{"compound": "MgAg2Cu", "system": "(100) film, about 10 Å thick ({110} on the underlying tetragonal axes), with Au for the outermost Ag", "method": "GGA-PBEsol", "electron work function [eV]": 4.31}
{"compound": "B2Co2Mg(100) slab", "space_group": "I4/mmm, No. 139", "system": "slab thickness = 3.4 Å", "method": "SCAN+rVV10", "electron work function [eV]": 4.24}
{"compound": "Hf2S(10-11) slab", "space_group": "P6_3/mmc, No. 194", "system": "slab thickness = 11.2 Å", "method": "TASK", "electron work function [eV]": 3.78}
{"compound": "PtS2Se2Ta", "system": "Cl atom occupying a Se lattice site (next to 2 Pt and 1 Ta) in a sheet, doped with 25% chlorine", "method": "LDA", "remark": "doubtful", "electron work function [eV]": 5.47}
{"compound": "Ta3W2Mo2", "space_group": "P-1", "system": "(010) surface, 17.9 Å film", "method": "GGA-PBEsol", "remark": "doubtful: a label or description may not fit the structure that was computed", "electron work function [eV]": 4.42}
{"compound": "CoW2(101) slab", "space_group": "I4/mcm, No. 140", "system": "slab thickness = 3.7 Å", "method": "GGA-PBEsol", "electron work function [eV]": 4.73}
{"compound": "Ca2Ni(010) slab", "space_group": "Pnma, No. 62", "system": "slab thickness = 7.9 Å", "method": "OFR2", "electron work function [eV]": 2.78}
{"compound": "V(001) slab", "space_group": "Pm-3n, No. 223", "system": "slab thickness = 6.5 Å", "method": "LDA", "electron work function [eV]": 4.53, "experiment": "V (Im-3m): work function = 4.3 eV (bulk)"}
{"compound": "Nb2RuTe4", "system": "film, in (110) orientation,, ~11 Å thick, indexed on the ordered crystal's axes", "method": "HSE06", "electron work function [eV]": 4.61}
{"compound": "PtSrZn", "system": "film, in (10-10) orientation,, ~12 Å thick, indexed on the ordered crystal's axes", "method": "r²SCAN", "electron work function [eV]": 2.26}
{"compound": "AgSc6Te2(10-10) slab", "space_group": "P-62m, No. 189", "system": "slab thickness = 6.7 Å", "method": "GGA-PBEsol", "electron work function [eV]": 3.38}
{"compound": "AgMgY2", "system": "film, in (110) orientation,, roughly 10 angstroms thick", "method": "MS-B86bl", "electron work function [eV]": 3.52}